Computed values

| Formula | System | Method | Remark | Result |
|---|---|---|---|---|
| hydroxylated monoclinic ZrO2(-111), with 4.5 bridging OH per nm² | reaction O-H* + HfCp2Cl2 → O-Hf(C5H5)Cl2* + CpH (HfCp2Cl2 = dichlorobis(cyclopentadienyl)hafnium), 1.33 nm² cell, gas at 10 Pa | transition-state theory on rev-vdW-DF2//r2SCAN+rVV10 | this method missed its lab check on sticking probabilities; a higher saddle may lie on the way; a lower path may exist; includes a rearrangement of the surface; other bonds change too | log10(net TOF / s⁻¹) at 150 °C, without competing reactions 1.8; log10(net TOF / s⁻¹) at 250 °C, without competing reactions 1.9; log10(net TOF / s⁻¹) at 350 °C, without competing reactions 1.5; log10(net TOF / s⁻¹) at 450 °C, without competing reactions 1.2 |
| bare W(110) slab | reaction HfCp(NMe2)3 → C11H22HfN3* + H* (by C-H scission; HfCp(NMe2)3 = (cyclopentadienyl)tris(dimethylamido)hafnium) at a full inhibitor layer of butyltrihydroxysilane (bound by Si(nBu)(OH)3 → SiC4H11O3* + ½ H2; 5.4 per nm²), at a gas pressure of 10 Pa, in a 1.48 nm² simulation cell | transition-state theory on optB88-vdW//r2SCAN+rVV10 | not checked against measurements; a surface atom is drawn up, over an unknown barrier; from a constrained structure, not a true saddle; its electronic state is in doubt; the final products' energy is unknown; with estimated vibrations | log10(net TOF / s⁻¹) at 150 °C, without competing reactions -113.5; log10(net TOF / s⁻¹) at 250 °C, without competing reactions -93.2; log10(net TOF / s⁻¹) at 350 °C, without competing reactions -79.3 |